Calculated properties

a mean-field microkinetic model on optB88-vdW//rev-vdW-DF2 (worse than guessing on published processes) predicts that Ni thermal ALD on the Ni(111) surface with alternating Ni(dmap)2 and N2H4 pulses, Ni(dmap)2 first (doses: 10 Pa for 2 s then 100 Pa for 10 s, with 5 s purges, dmap: 1-dimethylamino-2-propoxide) (remark: this model missed its lab check; the model has no sink for the precursor's carbon, so any that stays limits growth; saturation is unsure, as dense layers rebuild the surface) has a minimum temperature of the ALD window, scanned from 50 to 400 °C of 300 °C.